DFT results

## hydrogen-passivated Si₀.₅Ge₀.₅(100)-2×1 surface (one H on each dimer atom), surface Si atom (bonded to H and 2 Ge, and to F of the adsorbate; 0.1 Å above the adsorbate-free surface's top heavy atom) beside reacted XeF2 (split into Xe (with no bond to the surface), F (on Si) and F (on Ge)), adsorbate coverage of 0.82 per nm²
r2SCAN on r2SCAN+rVV10 geometries results
remark: one random arrangement of the alloy; other products may be lower
Bader charge of Si (ground state): 1.67 e
Bader charge of Si (with the core hole, counting its charge): 0.93 e

## Sc-doped wurtzite AlN with Sc on 41.7% of cation sites, filling adjacent (0001) planes one after another, relaxed lattice, Al₂₈Sc₂₀N₄₈ simulation cell, single ferroelectric domain
GGA-PBEsol results
piezoelectric constant e33: 1.88 C/m²
piezoelectric constant e31: -0.57 C/m²
piezoelectric constant e15: -0.33 C/m²
piezoelectric constant e31,f of a clamped film: -1.70 C/m²

## diamond cubic Si, Pt at a substitutional site, total spin moment of 0 μB in the 0 charge state and 1 μB in the -1 charge state
r²SCAN results
remark: the spin is unsure; such values missed their lab check
relaxation energy (charge 0, from the geometry of charge -1): 0.13 eV
Huang Rhys factor (charge 0, from the geometry of charge -1): 8.5
effective phonon energy (charge 0, along the 0/-1 configuration coordinate): 15 meV
relaxation energy (charge -1, from the geometry of charge 0): 0.10 eV
Huang Rhys factor (charge -1, from the geometry of charge 0): 8.4
effective phonon energy (charge -1, along the 0/-1 configuration coordinate): 12 meV

## gas-phase ion-pair formation e⁻ + SiH3(iPr-amd) → SiH2(iPr-amd)⁺ + H⁻ + e⁻, iPr-amd: N,N'-diisopropylacetamidinato
ωB97M-V//ωB97X-D3(BJ) results
remark: not checked against measurements
thermochemical threshold energy at 0 K: 7.13 eV

## bare AlN(10-10), O atom (in C2H5O; bonded to C, and to Al of the surface) of reacted EtOH (split into C2H5O (on Al) and H (on N)), coverage 1.08 per nm²
HSE06 ΔSCF on r2SCAN+rVV10 geometries results
remark: its lab check passed, but had no case like this; other products may be lower
core-level O 1s binding energy (from the vacuum level of the adsorbate-free surface, calibrated to one measured line): 535.48 eV

## bare amorphous InGaZnO4, surface Zn atom (bonded to 3 O, and to Cl of the adsorbate; 1.7 Å below the adsorbate-free surface's top heavy atom) beside intact adsorbed AlCl3, coverage 0.86 per nm²
r2SCAN ΔSCF on r2SCAN+rVV10 geometries results
remark: its lab check passed, but had no case like this; one small patch, and a learned potential made the glass
core-level Zn 2p3/2 binding-energy shift (relative to the substrate's own line): 0.53 eV
initial-state part of the Zn 2p3/2 shift (relative to the substrate's own line): 0.47 eV
final-state (screening) part of the Zn 2p3/2 shift (relative to the substrate's own line): 0.06 eV

## amorphous indium gallium zinc oxide with an atomic ratio of In:Ga:Zn = 3:2:1, O atom (neighbours In at 2.10 Å (which has 5 O), In at 2.12 Å (5 O), In at 2.24 Å (6 O), In at 2.49 Å (5 O); 2.94 Å from the defect) at an O vacancy (charge +1; the missing O was bonded to 3 In; nearest metals In at 2.1 Å, In at 2.4 Å, In at 3.2 Å, In at 3.3 Å and Ga at 3.5 Å)
LAK on r2SCAN geometries results
remark: not checked against measurements; a learned potential made the glass; it may ionize in a larger cell; this form is never the stable one in HSE06
isotropic ¹⁷O hyperfine coupling: -82.0 MHz
principal ¹⁷O hyperfine value (smallest in size): -78.0 MHz
principal ¹⁷O hyperfine value (middle in size): -78.0 MHz
principal ¹⁷O hyperfine value (largest in size): -92.0 MHz

## interstitial O in amorphous In-Ga-Zn oxide (In:Ga:Zn = 3:1:2), at a site where it rests at charge 0 as a peroxide ion, with O bonded to Zn at 2.16 Å, In at 2.21 Å, In at 2.40 Å, and O bonded to In at 2.12 Å, In at 2.25 Å, Fermi level at the conduction band minimum, against ½O2
HSE results
remark: a learned potential made the glass; not checked against measurements, and a related check on crystals missed; one site in one model; includes a lasting rearrangement of the glass
formation energy (charge -2): -1.10 eV

## an isolated pair of neutral Ga and Ta atoms, lowest electronic state found, relative to the separate atoms
scalar-relativistic ωB97M-V results
remark: not checked against measurements; lacks spin-orbit coupling, which matters here
interaction energy (1.6 Å apart): 12.03 eV
interaction energy (1.8 Å apart): 4.396 eV
interaction energy (2 Å apart): 1.127 eV
interaction energy (2.2 Å apart): -0.632 eV
interaction energy (2.4 Å apart): -1.410 eV

## amorphous SiO2 with 4.1 Si-CH3 per nm², band of the antisymmetric deformation of CH3 bonded to Si (12 modes per cell), 1.5 nm² supercell
r2SCAN+rVV10 results
remark: not checked against measurements; one small patch, and a learned potential made the glass
infrared intensity (per cell, field normal to the surface): 9.9 km/mol

## rock-salt MgO with 1 Be for Mg in 16 formula units, (001) film clamped to the lattice of TiN, space group Cm, pseudocubic axes a ≤ b
r2SCAN+rVV10 results
remark: not checked against measurements
lattice constant a: 4.224 Å
lattice constant b: 4.224 Å
lattice constant c: 4.145 Å
volume per formula unit: 18.49 Å³
largest deviation of a cell angle from 90°: 0.2 degrees

## short-circuited Ru/wz-AlN/Ru heterostructure with all layers (0001)-oriented, 10 cation planes thick, hcp Ru strained to fit the film, abrupt single-domain model
r2SCAN+rVV10 results
remark: not checked against measurements
out-of-plane polarization in the film's middle as a share of the bulk's: 100 %

## rutile SnO2 (P42/mnm), F on O's site next to In on Sn's site, charge 0
r²SCAN results
remark: such values missed their lab check
initial-state O 1s binding-energy shift from the perfect crystal (mean over 2 atoms 3.8 Å from the defect's centre): 0.17 eV
initial-state O 1s binding-energy shift from the perfect crystal (one atom 4.0 Å from the defect's centre): 0.11 eV

## MoO₂(C₂H₅)Br on Mo(110)
rev-vdW-DF2 results
C-C bond length within the adsorbate: 1.53 Å
C-H bond length within the adsorbate: 1.14 Å
longest Mo-O bond length within the adsorbate: 2.27 Å

## tetragonal (P42/nmc) ZrO2 with Ge on 3.12% of the cation sites and uncompensated vacancies on 3.12% of the O sites, stress-free, one quasi-random Zr31GeO62 cell
r2SCAN+rVV10 results
mean Bader charge of Ge: 0.40 e
mean Bader charge of Zr: 2.68 e
mean Bader charge of O: -1.35 e

## isolated neutral As–Mo atom pair, lowest-lying state found, rV(r)/(Z_1Z_2) in atomic units
scalar-relativistic r2SCAN results
remark: not checked against measurements
screening function (0.3 Å apart): 0.131
screening function (0.35 Å apart): 0.103
screening function (0.4 Å apart): 0.0815
screening function (0.45 Å apart): 0.0662
screening function (0.5 Å apart): 0.0539
screening function (0.6 Å apart): 0.0341

## amorphous indium gallium zinc oxide with an atomic ratio of In:Ga:Zn = 2:1:2, In atom (bonded to 5 O; 2.64 Å from the defect) at interstitial H (charge +1; as a hydroxyl; nearest metals Zn at 2.5 Å, Zn at 2.5 Å, Zn at 2.5 Å, In at 2.6 Å and In at 2.7 Å)
r²SCAN results
remark: such values missed their lab check, which had only other elements; a learned potential made the glass; the structure isn't a minimum in HSE06
quadrupole coupling C_Q of ¹¹⁵In: 252 MHz
field-gradient asymmetry η: 0.23

## bare W(110), reaction MoCl5 → MoCl4* + Cl* at a full inhibitor layer of pentanenitrile (bound by BuCN → C5H8N* + ½ H2; 2.7 per nm²), 1.48 nm² cell
rev-vdW-DF2//r2SCAN+rVV10 results
remark: not checked against measurements; the inhibitors move aside, over an unknown barrier
reaction energy (from the separated reactants to the adsorbed products): -1.81 eV

## the gas-phase ion-pair formation e⁻ + SiF(OSiH3) → Si(OSiH3)⁺ + F⁻ + e⁻
B2GP-PLYP-D3(BJ)//ωB97X-D3(BJ) results
remark: not checked against measurements
thermochemical threshold energy at 0 K: 9.32 eV

## clean (0001) surface of ruthenium, reaction Ru(EtCp)2 → C14H17Ru* + H* (by C-H scission; Ru(EtCp)2 = bis(ethylcyclopentadienyl)ruthenium) at a full inhibitor layer of diethyl sulfide (bound by Et2S → C2H5S* + C2H5*; 2.5 per nm²), less one molecule per cell,, supercell area 1.57 nm², p_gas = 10 Pa
transition-state theory on optB88-vdW//r2SCAN+rVV10 results
remark: not checked against measurements; an unconfirmed saddle; the inhibitors move aside, over an unknown barrier; with estimated vibrations
Arrhenius activation energy of the reaction from the adsorbed state (250 °C): 0.69 eV
log10 of the rate constant of the reaction from the adsorbed state in s⁻¹ (250 °C): 6.4
log10 of the reverse rate constant in s⁻¹ (250 °C): 9.3
log10 of the reaction probability per collision (250 °C): -1.3

## (011̄2) GaF₃ at the fivefold site, reaction Ga* + F* + SiI4(g) → GaI* + SiFI3(g) at a top Ga atom (originally bonded to 5 F), surface unit cell of 2.01 nm²
RPBE//r2SCAN+rVV10 results
remark: not checked against measurements; a state may be metastable
reaction energy of the ligand's uptake: -0.55 eV

## vacant oxygen site near the boundary between amorphous Al₂O₃ and the (2̄01) face of β-phase Ga₂O₃, 5.4 Å from interface 2 in a-Al₂O₃, coordinated by 3 Al
HISS results
remark: one site in one model; shallow levels aren't counted; a lower structure may be missing
stable charge with the Fermi level at the VBM of β-Ga2O3: 2 e
stable charge with the Fermi level at the CBM of β-Ga2O3: 0.00 e

## gas-phase reaction SnMe3(NEtMe) → SnMe3(NHMe) + C2H4
transition-state theory on PBE0-D3(BJ) results
remark: not checked against measurements
log10 of the high-pressure rate constant in s⁻¹ (200 °C): -13.4
log10 of the high-pressure rate constant in s⁻¹ (300 °C): -8.7
log10 of the high-pressure rate constant in s⁻¹ (400 °C): -5.4

## Ti solute at the fcc Cu Σ7 (321)[1̄11] STGB, solute in place of Cu, solute density per area 4.18 nm⁻²
r2SCAN + Landauer transport results
remark: this method missed its lab check on pure metals' clean boundaries; the solute changed the boundary's structure; may not be converged
specific resistance added to the clean boundary's: 0.384 fΩ m²
specific resistance: 0.541 fΩ m²
mean electron reflection probability: 38.2 %
Landauer conductance per area: 0.7066 ×10¹⁵ S/m²